## bare NiSi(010), in the setting Pnma, whose b is the shortest axis, surface Ni atom (bonded to H and 4 Si, and to Si of the adsorbate; 0.1 Å above the adsorbate-free surface's top heavy atom) beside reacted SiH2 (split into SiH (on Ni and Si) and H (on Ni)), coverage 0.89 per nm²
RPBE ΔSCF on r2SCAN+rVV10 geometries results
remark: its lab check passed, but had no case like this; the thin slab distorts; the surface is metastable, as it has a lower form; other products may be lower
nickel 2p3/2 core-electron binding energy shift (ΔCEBE) from the same level in the substrate: -0.23 eV